Computed values

We ran HSE06 on PdBa<sub>2</sub> (space group I4/mmm) (lattice fixed to that of Sr<sub>2</sub>Pd) and found that its mean density of states in a window of roughly ±0.2 eV centred on E<sub>F</sub> is 0.673 states/eV per atom and its average electron speed at the Fermi level is 3.458 10⁵ m/s. When PtSrBaCl (space group P2<sub>1</sub>/m) is calculated with PBEsol, the mean density of states in a window of roughly ±0.2 eV centred on E<sub>F</sub> is 0.384 states/eV per atom, the modulus of rigidity (Hill average) is 14.72 GPa, the Young's modulus (Voigt–Reuss–Hill average) is 38.74 GPa, the ν<sub>VRH</sub> is 0.316, the longitudinal wave velocity of the polycrystalline aggregate is 2.925 km/s and the S-wave velocity of the polycrystalline material is 1.516 km/s. When CuIrCa (space group Imma) (lattice fixed to that of CaIrPd) is calculated with PBEsol, the mean density of states in a window of roughly ±0.2 eV centred on E<sub>F</sub> is 0.750 states/eV per atom, the intraband plasma frequency ω<sub>p</sub> (isotropic average) is 4.016 eV and the product of resistivity and electron mean free path, averaged over directions is 13.35 10⁻¹⁶ Ω m². When SnIn<sub>2</sub>Sr<sub>3</sub>Ge (space group Imm2) is calculated with HSE06, the mean density of states in a window of roughly ±0.2 eV centred on E<sub>F</sub> is 0.249 states/eV per atom, the modulus of rigidity (Hill average) is 25.36 GPa, the Young's modulus (Voigt–Reuss–Hill average) is 61.91 GPa, the ν<sub>VRH</sub> is 0.221, the longitudinal wave velocity of the polycrystalline aggregate is 3.770 km/s and the S-wave velocity of the polycrystalline material is 2.257 km/s.